First-principles data

cementite-type Cr₃C(001) surface, 6.7 Å thick film by DFT (PBEsol) => surface energy σ 3.27 J m-2
Ru₄NiSi₅(100) surface in C2/m, 11.7 Å thick film by TM (remark: doubtful: it includes the strain energy of another functional's geometry) => surface energy σ 2.24 J m-2
BeZnGe₂As₄(100) surface in I4̄2m, 11.1 Å thick film by hybrid DFT (HSE06) (remark: doubtful: it includes the strain energy of another functional's geometry) => surface energy σ 1.02 J m-2
Ca2RhF8 in C2/m, (001) surface, 4.2 Å film by hybrid DFT (HSE06) => surface energy σ 0.29 J m-2
MgIn₂(001) surface in C2/c, 20.6 Å thick film by SevenNet-l3i5 (machine-learned potential) (remark: doubtful) => surface energy σ 0.37 J m-2
Ba₃Ti₂O₆(101) surface in I4/mmm, 3.9 Å thick film by DFT (r2SCAN) => surface energy σ 0.91 J m-2
CaVGe₃(101̄0) surface in P6₃/mmc, 15.9 Å thick film by PET-OMAD-S (machine-learned potential) => surface energy σ 0.92 J m-2
TiPtSi₂(010) surface in Pmn2₁, 16.7 Å thick film by BEEF-vdW (remark: doubtful: it includes the strain energy of another functional's geometry) => surface energy σ 1.57 J m-2
Zn₃SSe₂(100) surface in I4̄m2, 7.8 Å thick film by HISS+SOC (remark: doubtful: it includes the strain energy of another functional's geometry) => surface energy σ 0.43 J m-2
Li₂AgAsS₄(100) surface in I4̄2m, 11.1 Å thick film by DFT (PBEsol) => surface energy σ 0.49 J m-2
LiSnBr₃(010) surface in P2₁/m, 6.5 Å thick film by optB88-vdW (remark: doubtful: it includes the strain energy of another functional's geometry) => surface energy σ 0.29 J m-2
MoRh₄Pt₄(100) surface in I4/mmm, 8.2 Å thick film by r²SCAN+SOC (remark: doubtful: it includes the strain energy of another functional's geometry) => surface energy σ 2.52 J m-2
TiTa(100) surface in P4/nmm, 11.4 Å thick film by hybrid DFT (HSE06) (remark: doubtful: it includes the strain energy of another functional's geometry) => surface energy σ 2.04 J m-2
Co₄Ni(001) surface in C2/m, 10.5 Å thick film by DFT (PBEsol) => surface energy σ 3.10 J m-2
EuHg(110) surface in Pm3̄m, 8.1 Å thick film by PET-OMat-S (machine-learned potential) => surface energy σ 0.48 J m-2
W₄Mo₄Cr(010) surface in Fmmm, 18.7 Å thick film by hybrid DFT (HSE06) (remark: doubtful: it includes the strain energy of another functional's geometry) => surface energy σ 3.59 J m-2
YB₂C(100) surface in Pbam, 13.4 Å thick film by DFT (PBEsol) => surface energy σ 2.60 J m-2
Sr₂Ga₂Ge(010) surface in C2/m, 4.2 Å thick film by hybrid DFT (HSE06) (remark: doubtful: it includes the strain energy of another functional's geometry) => surface energy σ 0.71 J m-2
beta-PtO2 in Pnnm, (001) surface, 4.7 Å film by LAK (remark: doubtful: it includes the strain energy of another functional's geometry) => surface energy σ 2.53 J m-2
alpha-CuAlBr4 in P-42c, (101) surface, 5.0 Å film by PBEsol+D3(BJ) (remark: doubtful: it includes the strain energy of another functional's geometry) => surface energy σ 0.22 J m-2
Ba₂Sr₇(0001) surface in P3̄m1, 12.3 Å thick film by DFT (r2SCAN) => surface energy σ 0.44 J m-2
Zr2RuGe2 in P4/mbm, (100) surface, 16.1 Å film by PET-MAD-S 1.6 (machine-learned potential) => surface energy σ 2.09 J m-2
AgBiF4 in P4/mmm, (101) surface, 13.0 Å film by LAK (remark: doubtful: it includes the strain energy of another functional's geometry) => surface energy σ 0.41 J m-2
CoNi3 in P4/mmm, (110) surface, 5.2 Å film by PET-OMat-S (machine-learned potential) => surface energy σ 2.51 J m-2
ordered W₀.₆₂₅Mo₀.₃₇₅(101̄0) surface in R32, 4.1 Å thick film by HISS (remark: doubtful: it includes the strain energy of another functional's geometry) => surface energy σ 3.81 J m-2
La₂Y₄Sn₃O₂(101) surface in I4/mmm, 9.1 Å thick film by vdW-DF2 (remark: doubtful: it includes the strain energy of another functional's geometry) => surface energy σ 0.91 J m-2
La2RuIr3 in P63/mmc, (10-10) surface, 9.4 Å film by DFT (r2SCAN) => surface energy σ 1.63 J m-2
La₂AgCu(110) surface in P4/mmm, 5.2 Å thick film by HISS (remark: doubtful: it includes the strain energy of another functional's geometry) => surface energy σ 0.83 J m-2
Zr₂NiGe₂(001) surface in C2/m, 8.5 Å thick film by DFT (LDA) (remark: doubtful: it includes the strain energy of another functional's geometry) => surface energy σ 2.04 J m-2
BaSn₅Te₆(010) surface in C2/m, 20.4 Å thick film by DFT (LDA) (remark: doubtful: it includes the strain energy of another functional's geometry) => surface energy σ 0.48 J m-2
Cs₂InCrI₆(110) surface in Fm3̄m, 16.6 Å thick film by DFT (r2SCAN) (remark: not the ground state) => surface energy σ 0.14 J m-2
Ti₅Ru₄Cu(110) surface in P4/m, 14.4 Å thick film by DFT (PBEsol) (remark: doubtful: the cells may differ in a second way, such as a distortion that only some of them made, so their differences needn't come from the stated change) => surface energy σ 2.99 J m-2